First-principles data

Task: estimate the rev-vdW-DF2 result for CH3CHOH adsorbed on Ru(0001) precovered with 1.3 hfac per nm² (1.59 nm² cell, hfac: hexafluoroacetylacetonate).
Answer: shortest bond from adsorbate C to surface Ru 2.15 Å, shortest bond from adsorbate O to surface Ru 2.19 Å, longest C-H bond length within the adsorbate 1.11 Å, C-C bond length within the adsorbate 1.51 Å, C-O bond length within the adsorbate 1.48 Å and O-H bond length within the adsorbate 0.99 Å